formula & symmetry & system & theory & remark & result \\
\hline
InAl3P4 & P-43m & Ir on In's site, an ordered alloy & HSE & - & highest stable charge state 2 e \\
gallium zinc oxide (amorphous, 5 Ga per 1 Zn) & - & Zn atom (bonded to 4 O at 1.93 to 2.09 Å), quenched, defect-free, sample ID 7 & r²SCAN with semicore states & such values missed their lab check; a learned potential made the glass & electric quadrupole interaction constant C_Q(⁶⁷Zn) 23.8 MHz \\
Ni_Ti defect 5.1 Å beneath the Si/Ti-terminated (210) surface of TiSi & - & lattice parameters b < c < a & RPBE on rescaled rev-vdW-DF2 geometries & the same calculation in rev-vdW-DF2 missed its lab check on pure metals & energy of substituting an atom from ferromagnetic solid nickel for titanium, with the removed atom going to solid titanium 2.06 eV \\
the aqueous reaction S(O)2(OH)(OOH) + Si(GeH3)4 → H2SO4 + Si(GeH3)3(OGeH3) & - & undissociated molecules at 1 mol/L in pure water, no explicit solvent & LC-ωPBE-D3(BJ)/SMD//B3LYP-D4 & checked against only a few measurements & G(products) − G(reactants) at 25 °C -417.8 kJ/mol \\